Task: estimate the MVS result for Ni3Pt4Cu (P4/mmm).
Answer: density of states within about 0.2 eV of the Fermi level 1.084 states/eV per atom, spin polarisation near the Fermi level -69.67 % and largest spin moment on one atom 0.937 μB

Task: estimate the r2SCAN+SOC result for LuCuBi2 (P4/nmm).
Answer: density of states within about 0.2 eV of the Fermi level 0.296 states/eV per atom

Q: What does DFT-PBEsol give for Fe2Pd3Ni3 (Pm) (+1.5% biaxial strain in the (001) plane, other dimensions held)?
A: The density of states within about 0.2 eV of the Fermi level is 1.082 states/eV per atom, the spin polarisation near the Fermi level is -66.59 %, the largest spin moment on one atom is 2.799 μB and the mean in-plane stress, positive in tension is 6.518 GPa.

Q: What does DFT-PBEsol give for GaBiO (R-3m)?
A: The density of states within about 0.2 eV of the Fermi level is 0.284 states/eV per atom.

Q: What does DFT (r2SCAN) give for Y3PbB (Pm-3m)?
A: The density of states within about 0.2 eV of the Fermi level is 0.234 states/eV per atom.

Q: What does DFT (r2SCAN) give for AuPbBi (P3m1)?
A: The density of states within about 0.2 eV of the Fermi level is 0.415 states/eV per atom and the mean Fermi velocity is 8.966 10⁵ m/s.

Q: What does DFT (r2SCAN) give for Na2MoF6 (P-31m)?
A: The density of states within about 0.2 eV of the Fermi level is 0.889 states/eV per atom, the spin polarisation near the Fermi level is 100 % and the largest spin moment on one atom is 1.754 μB.

Q: What does DFT-PBEsol give for Nb3Ta7 (C2/m)?
A: The density of states within about 0.2 eV of the Fermi level is 1.345 states/eV per atom.

Task: estimate the hybrid DFT (HSE06) result for TaNi2Si2 (I4/mmm).
Answer: density of states within about 0.2 eV of the Fermi level 0.247 states/eV per atom

Task: estimate the DFT (r2SCAN) result for GaAuTe2 (R-3m).
Answer: density of states within about 0.2 eV of the Fermi level 0.472 states/eV per atom and mean Fermi velocity 8.618 10⁵ m/s

Q: What does DFT-PBEsol give for ZrRu3N4 (Cmmm)?
A: The density of states within about 0.2 eV of the Fermi level is 0.913 states/eV per atom.

Task: estimate the hybrid DFT (HSE06) result for TiZnPb2 (P4/mmm).
Answer: density of states within about 0.2 eV of the Fermi level 0.475 states/eV per atom, shear modulus (Hill average) 19.44 GPa, Young's modulus (Hill average) 53.35 GPa, elastic constant C11 103.4 GPa, elastic constant C12 38.94 GPa and elastic constant C13 56.78 GPa